{"formula": "gadolinium manganese iridium arsenide Gd₂MnIr₄As₃", "sg": "P-4m2", "xc": "DFT-PBEsol", "lowest optical phonon at the zone centre (negative if imaginary) [cm⁻¹]": 59.46}
{"formula": "W-Pd compound WPd₁₂", "sg": "Im-3", "xc": "DFT-PBEsol", "lowest optical phonon at the zone centre (negative if imaginary) [cm⁻¹]": 81.35}
{"formula": "ZnInAsSe", "sg": "R3m", "xc": "WC", "lowest optical phonon at the zone centre (negative if imaginary) [cm⁻¹]": 44.34}
{"formula": "Cl", "sg": "Cmce", "case": "under 6 GPa pressure", "xc": "PET-OMAD-S+D3(BJ) (machine-learned potential)", "lowest optical phonon at the zone centre (negative if imaginary) [cm⁻¹]": 47.39}
{"formula": "Pb₃Cd₃SeTe₅", "sg": "Cm", "xc": "MACE-MPA-0 (machine-learned potential)", "lowest optical phonon at the zone centre (negative if imaginary) [cm⁻¹]": 22.61}
{"formula": "calcium gold oxide CaAuO₂", "sg": "Cmmm", "xc": "DFT-PBEsol", "lowest optical phonon at the zone centre (negative if imaginary) [cm⁻¹]": 46.13}
{"formula": "hexagonal USi₂", "case": "+2% biaxial strain parallel to (10-10)", "xc": "PET-OMat-S (machine-learned potential)", "lowest optical phonon at the zone centre (negative if imaginary) [cm⁻¹]": 136.2}
{"formula": "Zr-Ni compound Zr₄Ni", "sg": "I4/mmm", "xc": "SevenNet-0 (machine-learned potential)", "lowest optical phonon at the zone centre (negative if imaginary) [cm⁻¹]": 60.57}